PBEsol+D3 predicts that ordered Ga0.5Al0.5N [P3m1, no. 156] (under uniaxial strain of -2% in the [1-100] direction) has a harmonic average of the effective mass of holes over crystal directions of 0.580 m₀.
r2SCAN+D3(BJ) gives Al2LuO6Y [Imm2, no. 44] (remark: doubtful) a harmonic average of the effective mass of holes over crystal directions of 1.072 m₀.
SCAN predicts that ordered HfSn0.5Ge0.5O4 [Cmmm, no. 65] (biaxially strained by -0.5% in the (001) plane) has a harmonic average of the effective mass of holes over crystal directions of 1.730 m₀.
mBJ gives zinc-blende AlAs [F-43m] (+1.5% shear strain between [001] and [110]) a harmonic average of the effective mass of holes over crystal directions of 0.328 m₀.
r2SCAN+D3(BJ) gives Cu2HgSiTe4 [Ama2, no. 40] a harmonic average of the effective mass of holes over crystal directions of 0.140 m₀.
PBEsol predicts that ordered Mg0.25Hg0.75Se [Pm, no. 6] (constrained to the MgHg3S4 lattice) (remark: doubtful: the gap is so narrow that the bands may be inverted) has a harmonic average of the effective mass of holes over crystal directions of 0.146 m₀.
LDA predicts that LiOH [P4/nmm] (+2% biaxial strain in the (001) plane) has a harmonic average of the effective mass of holes over crystal directions of 1.691 m₀, an E_strained − E_unstrained of 1.553 meV/atom and a mean in-plane normal stress in the tension-positive convention of 1.579 GPa.
LDA gives SSeW [P-6m2, no. 187] a harmonic average of the effective mass of holes over crystal directions of 0.715 m₀.
r2SCAN predicts that GeHf2O6 [C222, no. 21] (remark: doubtful) has a harmonic average of the effective mass of holes over crystal directions of 2.804 m₀.
LDA+U gives karrooite (magnesium dititanate) [Cmcm, no. 63] a harmonic average of the effective mass of holes over crystal directions of 1.047 m₀.
GFN1-xTB (tight binding) predicts that a two-dimensional crystal of ordered MoSe0.5S1.5 (uniaxial ε = +0.8% along the shortest lattice translation) has a harmonic average of the effective mass of holes over crystal directions of 1.320 m₀, an E_strained − E_unstrained of 0.482 meV/atom and an in-plane uniaxial stress (+ tensile, − compressive) of 0.607 N/m.
PBE predicts that LiCu3Al4O8 [C2] (-1.5% biaxial strain in the (010) plane) (remark: doubtful) has a harmonic average of the effective mass of holes over crystal directions of 5.463 m₀.
LDA predicts that aluminium nitride [P63/mmc, no. 194] (external pressure of 1.5 GPa) has a harmonic average of the effective mass of holes over crystal directions of 1.661 m₀.
revTPSS predicts that MnSiCO [Cm] (-1.5% biaxial strain in the (001) plane) has a harmonic average of the effective mass of holes over crystal directions of 1.114 m₀ and a max. atomic spin moment ms of 4.111 μB.
GFN1-xTB (tight binding) gives a two-dimensional crystal of platinum(IV) selenide (uniaxial ΔL/L0 = -0.5% along the in-plane direction orthogonal to a shortest lattice vector) a harmonic average of the effective mass of holes over crystal directions of 1.977 m₀, an E_strained − E_unstrained of 0.144 meV/atom and an in-plane uniaxial stress (+ tensile, − compressive) of -0.232 N/m.
LAK gives KSScTe [R3m, no. 160] a harmonic average of the effective mass of holes over crystal directions of 0.406 m₀.
LDA predicts that Mg5SSe2Te2 [Imm2] (remark: doubtful) has a harmonic average of the effective mass of holes over crystal directions of 0.714 m₀.
PBEsol gives In2Ga2AlN5 [Imm2] a harmonic average of the effective mass of holes over crystal directions of 0.269 m₀.
PBE gives S2TeY2 [I41md, no. 109] a harmonic average of the effective mass of holes over crystal directions of 1.675 m₀.
rev-vdW-DF2 gives h-BN [P63/mmc] (+1.5% uniaxial strain along [0001]) (remark: doubtful) a harmonic average of the effective mass of holes over crystal directions of 1.150 m₀.
WC gives ordered CsTa0.5Nb0.5O3 [Pmm2, no. 25] (biaxially strained by -2.4% in the (001) plane) (remark: doubtful) a harmonic average of the effective mass of holes over crystal directions of 1.520 m₀.
r2SCAN gives O6Pt3Zn [Cmmm, no. 65] (under uniaxial strain of +1.5% in the [100] direction) (remark: doubtful) a harmonic average of the effective mass of holes over crystal directions of 0.886 m₀.
r2SCAN+D4 predicts that SSe2Sr3 [P-6m2, no. 187] has a harmonic average of the effective mass of holes over crystal directions of 0.926 m₀.
PBEsol predicts that Ag2TaNbO6 [R-3] (+2% uniaxial strain along [0001], other dimensions held) has a harmonic average of the effective mass of holes over crystal directions of 1.570 m₀, an E_strained − E_unstrained of 3.577 meV/atom and a uniaxial stress (tension positive) of 5.245 GPa.